Calculated properties

1. Fm-3m MgO (100) covered by Pnma Ca2Si (100): r²SCAN+rVV10 work of separation per unit area 0.512 J m⁻², shortest interatomic distance across the interface 2.37 Å, interface dipole potential step ΔV 0.526 eV
2. R-3m Al4C3 (0001) deposited on Fm-3m CaO (100): r²SCAN+rVV10 with HSE06 band edges band offset VBM(Al4C3) − VBM(CaO) 1.91 eV, band offset CBM(Al4C3) − CBM(CaO) -1.26 eV
3. a-SiO2/Ni3Nb interface: r²SCAN with HSE06 band edges (remark: a learned potential made the glass; doubtful) p-SBH 5.02 eV
4. I4/mmm CsAuCl3 (100) deposited on Fm-3m LiCl (100): r²SCAN+rVV10 with HSE06 band edges band offset VBM(CsAuCl3) − VBM(LiCl) 1.39 eV, band offset CBM(CsAuCl3) − CBM(LiCl) -5.67 eV
5. P-4m2 AlInAs2 (100) [zincblende (110)] covered by Im-3m Cr (110): r²SCAN+rVV10 shortest interatomic distance across the interface 2.50 Å, interface dipole potential step ΔV 0.617 eV
6. P63/mmc AgAlO2(10-10) on P-4m2 InGaSb2(112) [zincblende (110)]: r²SCAN+rVV10 work of separation per unit area 0.899 J m⁻², shortest interatomic distance across the interface 1.87 Å, interface dipole potential step ΔV -0.287 eV
7. Pm-3m Ca3BiN (110) deposited on Fm-3m SrF2 (110), coincidence cell 2: r²SCAN+rVV10 with HSE06 band edges band offset VBM(Ca3BiN) − VBM(SrF2) 7.87 eV, band offset CBM(Ca3BiN) − CBM(SrF2) -0.496 eV
8. EuIr2As2 (P4/nmm, no. 129): DFT-r2SCAN theoretical density 12.44 g cm⁻³, energy above the convex hull of competing phases 37 meV/atom, cohesive energy Ec 5.18 eV/atom, density of states at the Fermi level 0.48 per eV per atom
9. P-421c Pd4S(001) on Pm-3m RbHgF3(100): r²SCAN+rVV10 with HSE06 band edges (remark: this method failed a lab check: a barrier's change between two metals on one substrate) n-SBH 0.424 eV, p-SBH 1.80 eV
10. PbSnO3/SrTi0.25Zr0.75O3 on PbSnO3(001): a dielectric-dependent hybrid + SOC (remark: this method failed a lab check: barrier for electrons) band offset CBM(SrZr0.75Ti0.25O3) − CBM(PbSnO3) 0.851 eV
11. Pb on an AlP (110) substrate: r²SCAN with HSE06 band edges (remark: this method failed a lab check: a barrier's change between two contacts on one III–V crystal; this method failed a lab check: a barrier's change between two nitrides or other such compounds on Si or Ge) n-SBH 0.983 eV, p-SBH 1.27 eV
12. Fm-3m Ag(110) on Cmc21 BaZnF4(010): r²SCAN+rVV10 shortest interatomic distance across the interface 2.39 Å, interface dipole potential step ΔV 0.868 eV
13. W2N3 (Cm): DFT-r2SCAN theoretical density 12.52 g cm⁻³, energy above the convex hull of competing phases -112 meV/atom, cohesive energy Ec 6.62 eV/atom, density of states at the Fermi level 0.02 per eV per atom
14. P21212 As2SO6 (001) covered by P63/mmc Re (0001): r²SCAN+rVV10 shortest interatomic distance across the interface 2.11 Å, interface dipole potential step ΔV -0.113 eV
15. P21/m MoTe2(001) on I41/amd LuVO4(100), fit 2: r²SCAN+rVV10 (remark: this method failed a lab check: work of separation) work of separation per unit area 0.347 J m⁻²
16. P21/m HfS3 (001) covered by Pa-3 MgSe2 (110): r²SCAN+rVV10 work of separation per unit area 0.270 J m⁻², shortest interatomic distance across the interface 3.07 Å, interface dipole potential step ΔV 0.256 eV